## Si, Ca in an interstitial position (Ca_i), charge +1, spin 1/2, about C3v symmetry, nucleus: Ca with 10 Si at 2.55 to 2.83 Å, part of the defect and with the most spin
PBEsol on HSE06 geometries results
remark: probably depends on the cell's size
⁴³Ca quadrupolar coupling constant C_Q: 0.30 MHz
N↑ − N↓ in the atom's Voronoi cell: 0.057 electrons

## bixbyite In2O3 (space group Ia-3), Ca on In's site, charge 0, spin 1/2, on the In site with 6 O at a mean 2.18 Å, about C1 symmetry, nucleus: Ca with 6 O at 2.27 to 2.42 Å, part of the defect, 2.42 Å from the atom with the most spin
PBEsol on HSE06 geometries results
remark: a lower, rearranged state exists
⁴³Ca quadrupolar coupling constant C_Q: -3.82 MHz
N↑ − N↓ in the atom's Voronoi cell: -0.002 electrons